DFT-HSE06 run on tetragonal VMo4Ir5(101) slab (space group P4/mmm), 10.8 Å thick film finished: calculated Eg = 0.00 eV
optB88-vdW run on GaAl3PSb3 (space group Amm2), Se substituting for P, 1 in 4 finished: calculated E_gap (HOMO-LUMO) = 0.000 eV
SCAN+rVV10 run on tetragonal Cs2PtHgBr6(100) slab (space group I4/mmm), 15.6 Å thick film finished: calculated Eg = 1.22 eV
DFT-PBEsol run on Ti6C5, (110)-cut slab, thickness ~9 Å, Zr replacing the outermost Ti atoms finished: density of states within about 0.2 eV of the Fermi energy = 0.429 states/eV per atom
DFT-r2SCAN run on GdAgSi (space group P-62m) finished: polycrystalline transverse sound velocity = 2.624 km/s, Debye temperature derived from elastic moduli = 317.2 K
MS1 run on monoclinic Fe5Co3B4 (space group Cm), Zn_Fe (site 4 of 5), 1 out of 15 (remark: doubtful: it includes the strain energy of another functional's geometry) finished: substitution energy = 0.89 eV
HISS run on MgSiO3 perovskite, In_Mg, 1 out of 8 finished: calculated maximum gap around the Fermi energy = 5.725 eV, calculated E_gap (HOMO-LUMO) = 1.624 eV, M_tot per cell = 1 μB, largest on-site spin moment = 0.299 μB [experiment: undoped MgSiO3 (enstatite, Pbca): band gap = 8.8 eV (300 K, normal-incidence specular reflectance)]
PBEsol+DMFT run on rhombohedral FeCo3Ni3(11-20) slab (space group R3m), 3.7 Å thick film finished: largest local d moment surviving at long times in the paramagnet = 2.669 μB, largest instantaneous d-shell magnetic moment = 2.854 μB